nickel metasilicate (space group R-3) | r2SCAN+U+rVV10 | largest atomic magnetic moment: 1.69 Bohr magnetons | spontaneous magnetization: 0.00 T | magnetic energy difference ΔE = E_other − E_FM (lowest-energy other order): -3 meV per magnetic atom
R-phase nitinol (space group P-3) | r2SCAN (remark: the magnetic order is undecided) | largest atomic magnetic moment: 0.34 Bohr magnetons | spontaneous magnetization: 0.00 T | Fermi-level spin polarization magnitude: 0.00 % | magnetic energy difference ΔE = E_other − E_FM (lowest-energy other order): -3 meV per magnetic atom
Cu3Mg(OH)6Cl2 (space group P-3m1) | r2SCAN+U+rVV10 (remark: the magnetic order is undecided) | largest atomic magnetic moment: 0.72 Bohr magnetons | spontaneous magnetization: 0.18 T | magnetic energy difference ΔE = E_other − E_FM (lowest-energy other order): 0.0 meV per magnetic atom
CrTeSe (space group P3m1) | r2SCAN+rVV10 | largest atomic magnetic moment: 2.75 Bohr magnetons | spontaneous magnetization: 0.41 T | Fermi-level spin polarization magnitude: 37 % | magnetic energy difference ΔE = E_other − E_FM (lowest-energy other order): 11 meV per magnetic atom
Zn4Pt2U (space group P42/mnm) | r2SCAN | largest atomic magnetic moment: 2.41 Bohr magnetons | spontaneous magnetization: 0.00 T | Fermi-level spin polarization magnitude: 0.00 % | magnetic energy difference ΔE = E_other − E_FM (lowest-energy other order): -9 meV per magnetic atom
Ti16Fe12ZnCa3O48 (space group P1) | r2SCAN+U (remark: the magnetic order is undecided) | largest atomic magnetic moment: 3.43 Bohr magnetons | spontaneous magnetization: 0.67 T | magnetic energy difference ΔE = E_other − E_FM (lowest-energy other order): 0.0 meV per magnetic atom
ReIn8Mg7F40 (space group P-1) | r2SCAN (remark: the magnetic order is undecided) | largest atomic magnetic moment: 1.02 Bohr magnetons | spontaneous magnetization: 0.03 T | Fermi-level spin polarization magnitude: 18 % | magnetic energy difference ΔE = E_other − E_FM (lowest-energy other order): 0.0 meV per magnetic atom
Ni8Fe2Ge (space group C2/m) | r2SCAN | largest atomic magnetic moment: 3.08 Bohr magnetons | spontaneous magnetization: 1.01 T | Fermi-level spin polarization magnitude: 49 % | magnetic energy difference ΔE = E_other − E_FM (lowest-energy other order): 10 meV per magnetic atom
NiFe2 (space group Cmcm) | r2SCAN | largest atomic magnetic moment: 3.05 Bohr magnetons | spontaneous magnetization: 2.20 T | Fermi-level spin polarization magnitude: 34 % | magnetic energy difference ΔE = E_other − E_FM (lowest-energy other order): 97 meV per magnetic atom
Sn4In8Cd3FeAs16 (space group I-4m2) | r2SCAN+rVV10 | largest atomic magnetic moment: 3.22 Bohr magnetons | spontaneous magnetization: 0.00 T | magnetic energy difference ΔE = E_other − E_FM (lowest-energy other order): -14 meV per magnetic atom
Cu7MnCr8O32 (space group P-1) | r2SCAN+U (remark: the magnetic order is undecided) | largest atomic magnetic moment: 4.09 Bohr magnetons | spontaneous magnetization: 0.00 T | magnetic energy difference ΔE = E_other − E_FM (lowest-energy other order): -3 meV per magnetic atom
Mn2Ba3S6 (space group I4/mmm) | r2SCAN (remark: the magnetic order is undecided) | largest atomic magnetic moment: 3.70 Bohr magnetons | spontaneous magnetization: 0.34 T | Fermi-level spin polarization magnitude: 71 % | magnetic energy difference ΔE = E_other − E_FM (lowest-energy other order): 0.0 meV per magnetic atom